Simulation summary

Formula	Space group	Case	Theory	Remark	Result
InCrO3	R-3	(10-11) surface, 8.6 Å film	PBEsol+DMFT	-	max. long-lived d moment (PM state) 2.891 μB; largest instantaneous d-electron local moment 3.050 μB
Sc3InGaN5	R3m, #160	-	DFT (r2SCAN)	-	lattice constant a 3.175 angstrom; cell length c 38.57 angstrom
Pd2Hf3Si4	C2/m, #12	-	PET-OMat-S (machine-learned potential)	-	isotropic shear modulus μ (Hill approximation) 58.63 GPa; Young's modulus E in the Hill approximation 156.2 GPa; highest Gamma-point phonon wavenumber of the calculated cell 442.1 1/cm; ν (Hill average) 0.333; longitudinal sound speed in the polycrystalline material 4.928 km/s; transverse acoustic velocity vT in polycrystalline form 2.469 km/s
B2 PdCu	Pm-3m	-	AM05	-	DOS near EF (about ±0.4 eV) 1.143 states/eV per atom
Ta2NbW5	I4/mmm, #139	-	HSE12s	-	DOS near EF (about ±0.2 eV) 0.420 states/eV per atom
ferroelectric rubidium dihydrogen phosphate	Fdd2, #43	sulfur substitutional on oxygen (next to 1 H and 1 P), site fraction 1/16	DFT (r2SCAN)	-	calculated widest band gap in the vicinity of the Fermi level 4.906 eV; calculated energy separation between the highest filled and lowest empty states 4.906 eV
Hf2Ta2Se2Te5S	Cm	-	r²SCAN+rVV10	doubtful: the cells may differ in a second way, such as a distortion that only some of them made, so their differences needn't come from the stated change	DOS near EF (about ±0.4 eV) 0.324 states/eV per atom; energy of mixing ΔE_mix (reference states: HfTaSeTe3 and HfTaSeS3, both in space group Pm) 0.684 meV/atom
Rb2CaZn2Se4	C2/m, #12	-	DFT (r2SCAN)	-	lattice constant a 15.91 angstrom; unit-cell parameter b 4.160 angstrom; cell length c 8.120 angstrom
W2Co3Ni3	R32, #155	(10-10) surface, d_slab = 7.7 Å	DFT (r2SCAN)	doubtful	total magnetic moment per atom 0.30 μB/atom
Mg2PbS3	P-3m1	(11-20) surface, 3.8 Å film	WC	-	calculated lowest direct bandgap 2.610 eV
La2Sn2O7	Fd-3m	Te substituting for Sn, 1 in 8	hybrid DFT (HSE06)	-	lattice constant a 10.74 angstrom; mean distance between the dopant and its 6 nearest neighbours 2.165 angstrom; ΔV_atom/V_atom 1.056 %
In2Ga5Sb7	P1, #1	-	PBE0	-	calculated widest band gap in the vicinity of the Fermi level 1.370 eV; calculated energy separation between the highest filled and lowest empty states 1.370 eV
Ca3Ag6Sn5Si	Fmm2, #42	-	DFT (PBEsol)	-	formation enthalpy -0.32 eV per atom
FeRuPd6Ni4	C2/m, #12	-	SevenNet-l3i5 (machine-learned potential)	-	volume per atom 13.7 A^3/atom
K2Ca2SbBi	P4mm, #99	-	DD-r²SCANH	-	calculated widest band gap in the vicinity of the Fermi level 2.383 eV; calculated energy separation between the highest filled and lowest empty states 2.383 eV
Ir2MnTe6	C2/m, #12	-	DFT (PBEsol)	-	lowest ω_opt(Γ) (< 0 if imaginary) 63.49 1/cm